Calculated properties

V_O near the Al₂O₃/InAs(001) interface (In-terminated InAs) (3.2 Å into the amorphous Al2O3 from interface 2, the lower cation-terminated (001) face of InAs against Al2O3, at a site bonded to 3 Al) was studied in HSE06 (remark: one site in one model; this method missed its lab check), where its one third of the trace of the 27Al hyperfine tensor A, atom with the most spin, charge state +1 equals 558.9 MHz.

Within HSE06, V_O near the Al₂O₃/GaAs(001) interface (As-terminated GaAs) (depth 4.7 Å into a-Al₂O₃ above interface 1, the upper GaAs(001) face with As termination, bonded to 2 Al) (remark: one site in one model; this method missed its lab check) is found to have a one third of the trace of the 27Al hyperfine tensor A, atom with the most spin, charge state +1 of 1444.2 MHz.

Within HSE06, H interstitial near the amorphous Al₂O₃/amorphous Si₃N₄ interface (amorphous Al₂O₃ layer, 4.6 Å away from interface 1, bonded to 1 oxygen when the charge is +1 and to 1 aluminum when it is -1) (remark: one site in one model; the H stays a proton, with its electrons on the stack's own atoms; this method missed its lab check) is found to have a one third of the trace of the 27Al hyperfine tensor A, atom with the most spin, charge state 0 of 821.1 MHz.